First-principles data

According to PET-OMat-S+D3(BJ) (machine-learned potential), C₂H₇ClN₄O₅ (space group P2₁/c, No. 14) has an average volume per atom of 10 Å3/atom.
According to GFN1-xTB (tight binding), Al4NAs3 (space group Pmm2) has an average volume per atom of 19 Å3/atom.